Calculated properties

At the DFT-r2SCAN level, tetragonal LaRhCuGaSn (P4/nmm, No. 129) shows a C_abs/V of a small sphere in water (400–700 nm) of 21 μm²/μm³ and a C_abs/V of a small sphere in water (700–1350 nm) of 5.5 μm²/μm³.

At the DFT-r2SCAN level, cubic ScIrZnGa (F4̄3m, No. 216) shows a C_abs/V of a small sphere in water (400–700 nm) of 15 μm²/μm³ and a C_abs/V of a small sphere in water (700–1350 nm) of 9.3 μm²/μm³.

At the DFT-r2SCAN level, hexagonal Mo₂MnFe₃ (P6₃/mmc, No. 194) shows a C_abs/V of a small sphere in water (400–700 nm) of 10 μm²/μm³ and a C_abs/V of a small sphere in water (700–1350 nm) of 3.1 μm²/μm³.

According to DFT-r2SCAN, TiGa2Al (I-4m2) has a C_abs/V of a small sphere in water (400–700 nm) of 8.2 μm²/μm³ and a C_abs/V of a small sphere in water (700–1350 nm) of 4.9 μm²/μm³.